DFT results

| formula | space group | functional | polycrystalline shear wave velocity [km/s] | Debye temperature derived from elastic moduli [K] |
|---|---|---|---|---|
| ZnCuAl4O8 | F-43m, no. 216 | SevenNet-0 (machine-learned potential) | 4.065 | 634.4 |
| LiMg2Ag3 | P-3m1 | MACE-MPA-0 (machine-learned potential) | 1.749 | 223.3 |
| B2 FeCo | - | PBE | 3.273 | 482.5 |
| Cd2AlCr3S8 | R-3m | r2SCAN+rVV10 | 2.913 | 363.2 |
| ordered Hg0.2Zn0.8Se0.8Te0.2 | Imm2, no. 44 | PBE | 1.977 | 221.8 |
| Mg2Cd4Te5S | Cm, no. 8 | PET-MAD-S 1.6 (machine-learned potential) | 1.718 | 179.6 |
| ordered AuAl0.5Ga1.5 | Pn-3m, no. 224 | SevenNet-l3i5 (machine-learned potential) | 0.842 | 106.1 |
| Pb6TeS2Se3 | Cm, no. 8 | PET-OMAD-S (machine-learned potential) | 1.571 | 170.1 |